When C24H34N2O12 (P-1) is calculated with r2SCAN+rVV10, the electron band mass is 20.00 m₀.
When FrNbAs2O8 (C2/m) is calculated with r2SCAN, the electron band mass is 1.20 m₀.
We ran r2SCAN on PuTl3Na2O6 (C2/m) and found that its electron band mass is 3.10 m₀.
We ran r2SCAN+rVV10 on LaBa2NaS4 (P2/m) and found that its electron band mass is 0.51 m₀.
We ran r2SCAN on SnNa3RbO4 (I4_1/a) and found that its electron band mass is 0.43 m₀.
When Sr5OS4 (I4) is calculated with r2SCAN+rVV10, the electron band mass is 0.50 m₀.
When LuNaP2S6 (P-1) is calculated with r2SCAN, the electron band mass is 1.20 m₀.
We ran r2SCAN+rVV10 on PuAgTlTe3 (Cmcm) and found that its electron band mass is 3.40 m₀.